| crystal | space group | system | functional | result |
|---|---|---|---|---|
| AlV<sub>4</sub>C<sub>2</sub>P | P-6m2 | - | DFT (r2SCAN) | interband ε2 (0.5 eV) 39; interband ε2 (0.75 eV) 31; interband ε2 (1 eV) 25; interband ε2 (1.25 eV) 32; interband ε2 (1.5 eV) 32; interband ε2 (2 eV) 20 |
| AlCu<sub>2</sub>Y<sub>2</sub> | Immm | - | DFT (r2SCAN) | field gradient Vzz (Y) 1.86 ×10²¹ V/m²; field gradient's asymmetry (Y) 0.61; field gradient Vzz (Cu) 4.30 ×10²¹ V/m²; field gradient's asymmetry (Cu) 0.27; quadrupole coupling size (Cu) 22.9 MHz; highest NQR line (Cu) 11.6 MHz |
| InCs<sub>3</sub>As<sub>2</sub> | Ibam | - | r2SCAN+rVV10 | hole mass (along a) 1.3 m_e; hole mass (along c) 1.7 m_e; hole mass (along b) 4.5 m_e |
| CsKBr2F2 | I4mm | - | r2SCAN+rVV10 | mean Bader charge (Cs) 0.88 e; mean Bader charge (K) 0.89 e; mean Bader charge (Br) -0.08 e; mean Bader charge (F) -0.81 e |
| NbTaB | Cmcm | - | DFT (r2SCAN) | volume 13.7 Å³ per atom |
| YCo<sub>2</sub>CmO<sub>6</sub> | Pmc2<sub>1</sub> | - | r2SCAN+U | sizes of spin moments (with spin-orbit coupling, Cm) 6.16 μB |
| Ga<sub>2</sub>CoY | Pnma | - | DFT (r2SCAN) | mean Bader charge (Y) 1.60 e; mean Bader charge (Co) -0.75 e; mean Bader charge (Ga) -0.42 e |
| K2NaCdBr5 | Cmc21 | - | r2SCAN+rVV10 | energy of formation -1.62 eV per atom |
| Au8Ga2Ge | C2/m | - | DFT (r2SCAN) | width of hyperbolic range 0.00 eV; mean interband ε2 from 800 to 2500 nm 67 |
| Al<sub>5</sub>InSc<sub>6</sub> | Immm | - | DFT (r2SCAN) | reflectance (450 nm) 54 %; reflectance (550 nm) 59 %; reflectance (633 nm) 61 %; reflectance (650 nm) 61 % |
| SrAgGa3 | I-4m2 | - | DFT (r2SCAN) | states at the Fermi level 0.30 per eV per atom |
| monoclinic yttrium oxytungstate | - | - | DFT (r2SCAN) | electron density of states mass 12 m_e; effective density of conduction states at 300 K 1e+21 per cm³; distance to the next conduction band 0.00 eV; hole mass 5.7 m_e; hole density of states mass 7.0 m_e; effective density of valence states at 300 K 4.7e+20 per cm³ |
| SnGa<sub>2</sub>AgBa | Imm2 | 119Sn Mössbauer parameters | DFT (r2SCAN) | isomer shift against CaSnO3 or SnO2 (Sn) 2.12 mm/s; quadrupole splitting (Sn) 1.02 mm/s; field gradient Vzz (Sn) -12.3 ×10²¹ V/m²; field gradient's asymmetry (Sn) 0.03 |
| La<sub>2</sub>BaSb<sub>2</sub> | P4/mbm | - | r2SCAN+rVV10 | states at the Fermi level 0.76 per eV per atom |
| Mn2Pd9As | P4/mmm | - | DFT (r2SCAN) | volume 14.9 Å³ per atom |
| Sn<sub>2</sub>BaGeBr<sub>8</sub> | P2/m | - | r2SCAN+rVV10 | electron mass (along b) 0.42 m_e; electron mass (at 9° from c) 0.71 m_e; electron mass (at 9° from the normal to the bc plane) 1.9 m_e |
| IrPtO<sub>4</sub> | P2/m | - | DFT (r2SCAN) | elastic constant (C46) 15.1 GPa |
| C7H8S | P21/c | - | r2SCAN+rVV10 shifted to the HSE06 gap | refractive index at 589 nm (along b) 1.73; refractive index at 589 nm (at 11° from a) 1.85; refractive index at 589 nm (at 16° from c) 1.96 |
| CoAgAsO<sub>4</sub> | I-4 | - | hybrid DFT (HSE06) | calculated band gap 2.75 eV |
| Ba<sub>3</sub>PbS<sub>4</sub>O<sub>16</sub> | Pm | - | hybrid DFT (HSE06) | calculated least direct gap 6.58 eV; calculated band gap with spin-orbit coupling 5.62 eV; calculated least direct gap with spin-orbit coupling 5.70 eV |
| CrLa<sub>2</sub>N<sub>4</sub> | Pnma | - | DFT (r2SCAN) | electron density of states mass 2.6 m_e; effective density of conduction states at 300 K 1e+20 per cm³; distance to the next conduction band 0.00 eV; hole mass 1.5 m_e; hole density of states mass 2.5 m_e; effective density of valence states at 300 K 9.6e+19 per cm³ |
| RbNbO<sub>3</sub> (rubidium niobate) | P4mm | - | DFT (r2SCAN) | bulk over shear modulus 1.92; longitudinal sound speed 4.77 km/s; transverse sound speed 2.64 km/s; mean sound speed 2.95 km/s; Debye temperature 346 K; minimum lattice thermal conductivity 0.87 W/(m K) |
| CoFeTi<sub>2</sub>Sb<sub>2</sub> | P-4m2 | - | DFT (r2SCAN) | calculated band gap 0.00 eV |
| In<sub>2</sub>Cs<sub>2</sub>As<sub>2</sub>O<sub>7</sub> | Imm2 | - | DFT (r2SCAN) | electrons per atom (filled shells, Cs 5p) 5.9; band centre from the valence band top (filled shells, Cs 5p) -7.06 eV; electrons per atom (filled shells, In 5s) 0.6; band centre from the valence band top (filled shells, In 5s) -5.04 eV; electrons per atom (filled shells, In 5p) 0.8; band centre from the valence band top (filled shells, In 5p) -3.18 eV |
| BiSn<sub>2</sub>Sr<sub>5</sub> | I4/mcm | - | DFT (r2SCAN) | log moment slope with log volume -0.16; hydrostatic bulk modulus 29.1 GPa |
| AgPt<sub>4</sub> | I4/mmm | - | DFT (r2SCAN) | volume 15.7 Å³ per atom |
| In<sub>3</sub>Ag<sub>2</sub>La<sub>2</sub> | C2/m | - | DFT (r2SCAN) | electrons per atom (filled shells, In 5s) 1.2; band centre from the Fermi level (filled shells, In 5s) -5.74 eV; electrons per atom (filled shells, In 5p) 2.2; band centre from the Fermi level (filled shells, In 5p) -2.39 eV |
| Co<sub>4</sub>Zr<sub>5</sub> | C2/m | - | DFT (r2SCAN) | states at the Fermi level 1.02 per eV per atom |
| USc<sub>2</sub>Li<sub>2</sub>Se<sub>6</sub> | C2/m | - | r2SCAN shifted to the HSE06 gap | refractive index at long wavelengths 2.49; electronic permittivity 6.20; refractive index at 589 nm 2.68; birefringence at long wavelengths 0.217; birefringence at 589 nm 0.307; onset of direct absorption at 1 per μm 2.51 eV |
| SnHgRb<sub>2</sub>Br<sub>6</sub> | R-3 | - | r2SCAN+rVV10 | electron mass (in the ab plane) 0.24 m_e; electron mass (along c) 0.34 m_e |
| CsLaVSe4 | P21/m | - | r2SCAN+rVV10 | energy of formation -1.54 eV per atom |
| AlLi<sub>2</sub>BS<sub>4</sub> | I-4 | - | r2SCAN shifted to the HSE06 gap | refractive index at long wavelengths 2.14; electronic permittivity 4.57; refractive index at 589 nm 2.20; birefringence at long wavelengths 0.009; birefringence at 589 nm 0.013; Abbe number 26 |